Task: estimate the r²SCAN result for interstitial Mn in BN (F-43m).
Answer: Bader charge of the Mn atom in charge state +2 0.85 e, Bader charge of the Mn atom in charge state +1 0.56 e, Bader charge of the Mn atom in charge state 0 0.53 e and Bader charge of the Mn atom in charge state -1 0.66 e

Q: What does PBEsol give for a single Sb adatom on one-layer WS$_2$ (remark: not checked against measurements; a closer site of lower spin may have been missed)?
A: The adatom binding energy relative to the free atom (negative = bound) is -0.198 eV.

Task: estimate the r2SCAN on HSE06 geometries result for Ru on C's site in C (Fd-3m) (charge +1, spin 1/2, about D2d symmetry, nucleus: Ru with 12 C at 1.82 to 2.58 Å, part of the defect and with the most spin) (remark: not checked against measurements; not a gapped ground state in this method).
Answer: C$_Q$(¹⁰¹Ru) 104 MHz

Q: What does r2SCAN+rVV10 give for the reaction O-H* + SiMe4 → O-SiMe3* + CH4 (first ligand exchange) on (101)-oriented alpha-cristobalite SiO$_2$ with a silanol number of 4.9 OH/nm2 (all single silanols) (1.63 nm² cell)?
A: The highest occupied level of the slab relative to the vacuum level before the reaction is -8.31 eV, the lowest unoccupied orbital energy of the unreacted slab on the vacuum scale is -1.60 eV and the change in outward electric dipole moment per cell on forming the activated complex from the unreacted surface is 0.71 e Å.

Q: What does HSE06 give for Y$_{Al}$-Hf$_{Al}$ in wurtzite aluminum nitride (charge 0, spin 1/2, about C1 symmetry, nucleus: Al with 4 N at 1.87 to 1.89 Å, 3.18 Å from the atom with the most spin) (remark: the isotropic part lacks core polarization)?
A: The a$_{iso}$(²⁷Al) is 22.7 MHz and the axial part b of the aluminum-27 hyperfine interaction (A∥ = A$_{iso}$ + 2b) is 0.96 MHz.

Task: estimate the HSE06 result for v$_{C}$-Mg$_{Si}$ in 4H-silicon carbide (in its lowest form at each charge) (remark: not checked against measurements).
Answer: P$_{min}$ (q = 0), lowest principal value of the elastic dipole tensor P$_{ij}$ (P > 0 for expansion) 5.4 eV, intermediate eigenvalue of the elastic dipole tensor in charge state 0 (positive for lattice expansion) 5.6 eV and highest principal component of the elastic dipole tensor, P$_{max}$ (charge state 0, positive for expansion of the host) 7.3 eV

Task: estimate the HSE06 ΔSCF result for an Al atom (bonded to 5 O at 1.80 to 1.92 Å; 2.3 Å from the defect's centre; 2.1 Å into the amorphous Al2O3 from the interface) at an O vacancy with added F (charge +1; 2.1 Å into the amorphous Al2O3 from the interface) in a stack of a-Al$_2$O$_3$-coated a-InGaZn$_4$O$_7$ (remark: atoms' shifts narrowly missed their lab check; one small model of the interface; the frozen core made Al's shifts 12% off in test molecules).
Answer: Al 2p BE shift (reference: mean peak position inside the amorphous Al$_2$O$_3$, defect absent) 0.14 eV

Task: estimate the rev-vdW-DF2 result for the reaction Ti(N(CH3)2)2Cl* → Ti(N(CH3)2)Cl* + N(CH3)2* on Si/Ti-terminated C54-TiSi2(131) (axes a < b < c).
Answer: Ti-N bond length in the transition state (breaking bond) 4.06 angstrom, abs(ν$_{imag}$) at the TS, rigid slab 35 cm⁻¹, net Bader charge on the adsorbate in the activated complex -0.33 e and ZPVE correction to the forward barrier height -0.05 eV

Task: estimate the PBEsol result for the band of the C-C stretch of CH3 bonded to C (mixed with the N-C stretch of CH2 bonded to C and N; Si-N stretch of N bonded to two C and Si; the lower in wavenumber of 2 such; one mode per cell) at the reacting site after the step Si-H* + Hf(NEtMe)4 → Si-NEtMe* + HfH(NEtMe)3 on H-saturated Si(100)-2×1 (two H per dimer, one on each Si) (1.2 nm² cell) (remark: the product may have lower forms).
Answer: harmonic frequency 901 cm⁻¹

Task: estimate the r²SCAN result for a substrate-free layer, 0.66 nm thick, parallel to the (112) plane of niobium phosphide (I4$_1$md) (6 atomic layers, unlike faces with the top one Nb-terminated, with 3.4 H atoms/nm² adsorbed in an ordered layer on the top face, 300 K, current along [11-1]) (remark: not checked against measurements; very sensitive to the Fermi level; for the clean film: magnetic here, unlike the bulk, perhaps spuriously; for the clean film: functionals differ widely on its moments).
Answer: fraction of the adsorbate-free film's ballistic conductance along the same lattice direction 1.37

Q: What does rev-vdW-DF2 give for the band of the bend of NH bonded to Ga and Si (the lower in wavenumber of 2 such; one mode per cell) at the reacting site after the step N-H* + SiMe3(NMe2) → N-SiMe3* + HNMe2 on (NH$_2$ + H)/GaN(10-10) at full coverage (one NH$_2$ atop each surface Ga, one H atop each surface N) (1.0 nm² cell) (remark: the product may have lower forms)?
A: The harmonic frequency is 629 cm⁻¹.

Q: What does harmonic transition-state theory on optB88-vdW//rev-vdW-DF2 give for the reaction Ru(cymene)(chd)* → Ru(chd)* + cymene* on Ru(0001) precovered with 3.8 NH per nm² (1.59 nm² cell, chd: 1,3-cyclohexadiene, cymene: p-cymene) (remark: the same calculation in rev-vdW-DF2 missed its lab check on clean surfaces' barriers; DFT didn't follow the whole path; the saddle is mainly another motion than the bond's breaking; may be too fast, as any rise to the separated fragments isn't counted)?
A: The log10(k$_f$/s⁻¹) at 200 °C is 0.6, the log10(k$_f$/s⁻¹) at 300 °C is 2.7 and the log10(k$_f$/s⁻¹) at 400 °C is 4.1.

Task: estimate the PBE0-D3(BJ)//ωB97X-D3(BJ) result for the gas-phase protolysis NbH3Cp2 + HCl → NbH2Cp2Cl + H2 (remark: the same calculation in ωB97M-V missed its lab check on activation energies).
Answer: enthalpy of the singlet transition state relative to the separated reactants at 298 K 63.7 kJ/mol

Q: What does binary-encounter-Bethe (BEB) theory on G0W0 levels//ωB97X-D3(BJ) give for gaseous MoO2Br2 (name: dibromodioxomolybdenum) (remark: not checked against measurements)?
A: The electron-impact TICS at 12 eV is 0.180 Å², the electron-impact TICS at 15 eV is 1.98 Å², the electron-impact TICS at 20 eV is 5.58 Å², the electron-impact TICS at 30 eV is 10.2 Å², the electron-impact TICS at 50 eV is 14.0 Å² and the electron-impact TICS at 70 eV is 14.8 Å².

Task: estimate the r2SCAN+rVV10 result for the band of the antisymmetric N-C stretch of CH3 bonded to N (one mode per cell) at the reacting site after the step N-Hf(NH2)(NMe2)2* + NH3 → N-Hf(NH2)2(NMe2)* + HNMe2 (earlier: Hf(NMe2)4 binds at N-H and loses NMe2 as HNMe2, then NH3 replaces the grafted group's NMe2 with NH2, releasing HNMe2) on β-Si3N4(0001) with 6.0 NH2 and 6.0 NH per nm² (1.5 nm² cell) (remark: not checked against measurements; the product may have lower forms).
Answer: per-cell infrared absorption intensity for light polarized normal to the surface 0.1 km/mol

Task: estimate the r²SCAN result for BaF2 (Fm-3m) (fluorite-type structure, in tension along [100], other stresses relaxed) (remark: past the first instability in r2SCAN).
Answer: transverse strain perpendicular to the loading direction and to [010] at 47.5% tensile strain -3.8 %, transverse strain perpendicular to the loading direction and to [010] at 50% tensile strain -3.2 %, transverse strain perpendicular to the loading direction and to [010] at 52.5% tensile strain -2.6 %, transverse strain perpendicular to the loading direction and to [010] at 55% tensile strain -1.8 % and transverse strain perpendicular to the loading direction and to [010] at 57.5% tensile strain -0.9 %